[GFN1-xTB (tight binding)] HfSi5N8 (I-4), +1.6% uniaxial strain along [001]: calculated band gap = 2.02 eV
[GFN1-xTB (tight binding)] wurtzite Si0.5Ge0.5, biaxially strained by +3.6% in the (0001) plane, cell otherwise fixed: calculated band gap = 0.43 eV [lab value: Si0.5Ge0.5 (alloy, amorphous): optical gap = 1.43 eV (film, hydrogenated a-Si,Ge:H, about 50 at.% Ge, magnetron sputtered, Tauc plot)]